First-principles data

Calculations on Mo on Si's site near the interface of amorphous SiO2 on monolayer MoS2 (5.3 Å into the amorphous SiO2 from interface 2, at a site bonded to 4 O) with HISS (remark: one site in one model; shallow levels aren't counted) yield a stable charge state with the Fermi level at the VBM of monolayer MoS2 of 1 e and a most stable charge state for E_F at the CBM of single-layer MoS2 of 0.00 e.